Ga2RhRu2Mn in C2/m was studied in r2SCAN meta-GGA (remark: not the ground state), where its average bond length from Rh to its 8 closest atoms equals 2.610 Å and its average bond length from Ru to its 8 closest atoms equals 2.592 Å.
the (100) Mo2MgSi2 surface in P4/mbm (6.6 Å thin film) was studied in HSE06 hybrid DFT, where its electron work function equals 4.18 eV.